Simulation summary

HSE06 gives the (010) face of monoclinic ordered AlP$_{0.75}$As$_{0.25}$ (Cm) (3.9 Å thick film) a conduction band minimum below the vacuum level of 3.52 eV.
HSE06 predicts that the (100) face of orthorhombic InGaAlSb$_{3}$ (Imm2) (6.7 Å thick film) has a conduction band minimum below the vacuum level of 4.53 eV.
PET-OMat-S+D3(BJ) (machine-learned potential) predicts that Mo2TeS3 (Cm) has an E$_{f}$ of -0.82 eV per atom.
r2SCAN gives antifluorite Be2B (Fm-3m) a density of electronic states g(E) within roughly 0.2 eV on either side of the Fermi level of 0.236 states/eV per atom and a mean carrier speed at the Fermi energy of 10.21 10⁵ m/s.
revPBE+D3(BJ) predicts that cubic ordered Cs$_{0.5}$K$_{0.5}$CdCl$_{3}$ (Fm$\bar{3}$m) has a m$_{e}$* of 0.24 m0.
vdW-DF-cx gives the (001) face of orthorhombic FeTe$_{2}$ (5.8 Å thick film) (remark: doubtful) a density of electronic states g(E) within roughly 0.2 eV on either side of the Fermi level of 1.305 states/eV per atom.
LDA gives the (110) face of cubic ZnS (7.7 Å thick film) a calculated minimum direct band gap of 2.341 eV. When bulk ZnS (zincblende, F-43m) is measured, the band gap is 3.68 eV (300 K).
HSE06 gives a 2D sheet of MoTe$_{2}$ a conduction band minimum below the vacuum level of 3.48 eV.
SevenNet-0 (machine-learned potential) predicts that the (110) face of CsCl-type RuSi (4.1 Å thick film) has an E$_{surf}$ of 0.98 J/m².
PBEsol gives the (11-20) surface of ZrTiNbN3 (P3m1) (7.7 Å film) a mean distance to the closest neighbouring atom of 2.058 Å, a film thickness measured between the outermost atomic centers of 6.213 Å and a closest atom–atom distance of 1.966 Å.
PBEsol predicts that the (11$\bar{2}$0) face of trigonal LuYO$_{3}$ (P3m1) (7.2 Å thick film) has a conduction band minimum below the vacuum level of 1.68 eV.
PBEsol gives the (100) face of monoclinic MgZn$_{5}$O$_{6}$ (C2) (4.8 Å thick film) a mean distance to the closest neighbouring atom of 1.885 Å, a film thickness measured between the outermost atomic centers of 3.273 Å and a closest atom–atom distance of 1.851 Å.
PET-OMat-S (machine-learned potential) gives an In substitutional on Pt (In$_\text{Pt}$) in trigonal TaPtSe$_{4}$ (P$\bar{3}$m1) (1 out of 4) (remark: doubtful: it includes the strain energy of another functional's geometry) a ΔE$_{sub}$ of 0.56 eV.
SevenNet-0 (machine-learned potential) gives the (11$\bar{2}$0) face of trigonal YAl$_{2}$Si$_{2}$ (P$\bar{3}$m1) (4.2 Å thick film) an E$_{surf}$ of 0.96 J/m².
PBE predicts that tetragonal Ta$_{3}$GeO$_{8}$ (I$\bar{4}$2m) has a cell volume per atom of 11.6 Å³/atom.
PBEsol gives a neutral S vacancy (site 2 of 2) in Li3BS3 (Pnma) (28-atom cell, from the pure elements) a formation energy E$_{f}$ of 3.90 eV.
r2SCAN gives the (100) face of orthorhombic InAl$_{2}$P$_{3}$ (Imm2) (5.9 Å thick film) a conduction band minimum below the vacuum level of 4.83 eV.
PBE predicts that monoclinic Zr$_{2}$TiNbSi$_{4}$ (Pm) has a length of lattice vector a of 5.187 Å, a b of 3.740 Å, a lattice constant c of 6.803 Å, a crystal density of 5.481 g/cm^3, a mean distance to the closest neighbouring atom of 2.551 Å and a mean interatomic distance between niobium and its 7 nearest neighbouring atoms of 2.730 Å.
LDA predicts that a neutral vacant S site (Va$_\text{S}$) in a sheet of HfSSe (calculated in a cell of 36 atoms) has a vertical height h between the lowest and highest atoms of 3.223 Å, a mean outward NN displacement Δr around the defect of 0.397 Å and a maximum host-atom displacement of 0.398 Å.
PBE predicts that the (111) surface of W (Im-3m) (10.9 Å film) (remark: doubtful: it includes the strain energy of another functional's geometry) has an E$_{surf}$ of 3.62 J/m². In the lab, W (Im-3m) shows a mean surface energy of 2.8 J/m² (solid-vapor surface).
HSE06 gives cubic ZrPtGe (F$\bar{4}$3m) a calculated minimum direct band gap of 2.516 eV.
r2SCAN gives the (11$\bar{2}$0) face of rhombohedral AlBAs$_{2}$ (R3m) (3.7 Å thick film) a conduction band minimum below the vacuum level of 3.94 eV.
PET-MAD-S 1.6 (machine-learned potential) gives a Rb substitutional on Ba (Rb$_\text{Ba}$) in triclinic Ba$_{2}$SrSi$_{6}$ (P$\bar{1}$) (1 out of 8) a ΔE$_{sub}$ of 1.32 eV.
LDA predicts that a Cl substitutional on Te (Cl$_\text{Te}$) (next to 1 Cd and 3 Hg) in monoclinic Be$_{2}$Cd$_{2}$HgTe$_{5}$ (Cm) (1 out of 15) has a length of lattice vector a of 7.359 Å, a b of 4.171 Å, a lattice constant c of 18.16 Å, a ⟨d⟩ from the doped site to its 4 NNs of 2.790 Å and a relative change in volume per atom of -2.453 %.
HSE06@PBE predicts that a 2D sheet of rhombohedral ordered In$_{0.5}$Ga$_{0.5}$Se (R3m) (number of layers: 4) has a calculated minimum direct band gap of 1.183 eV.
PBEsol predicts that the (110) face of B2 CsH (21.8 Å thick film) has a conduction band minimum below the vacuum level of 0.71 eV.
r2SCAN gives a Sn substitutional on Ru (Sn$_\text{Ru}$) in rhombohedral LaSc$_{2}$RuO$_{6}$ (R3) (1 out of 4) a net magnetic moment of the simulation cell (spin only) of 2 μ_B and a highest spin moment of any atom of 0.425 μ_B.
PBEsol predicts that a neutral As interstitial in MgCuAs (P4/nmm) (24-atom cell) has a density of electronic states g(E) within roughly 0.4 eV on either side of the Fermi level of 0.136 states/eV per atom.
rVV10 gives an O substitutional on N (O$_\text{N}$) (site 1 of 2) in hexagonal BN (P$\bar{6}$m2) (1 out of 24) a net magnetic moment of the simulation cell (spin only) of 1 μ_B and a highest spin moment of any atom of 0.037 μ_B.
PBEsol gives PdTe2 (P-3m1) a length of lattice vector a of 4.034 Å, a lattice constant c of 5.086 Å, a crystal density of 8.376 g/cm^3, a mean distance to the closest neighbouring atom of 2.697 Å and a mean interatomic distance between tellurium and its 3 nearest neighbouring atoms of 2.697 Å. As measured, it has a = 4.04, c = 5.11 Å (hexagonal) and a density of 8.33 g/cm³ (Cd(OH)2 (C6) type, single crystal, pycnometry).
PBE predicts that the (001) face of rock-salt PbS (11.7 Å thick film) (remark: doubtful: it includes the strain energy of another functional's geometry) has an E$_{surf}$ of 0.13 J/m².
PBEsol gives Sr2ZrRuO6 (I4/m) a length of lattice vector a of 5.628 Å and a lattice constant c of 8.070 Å.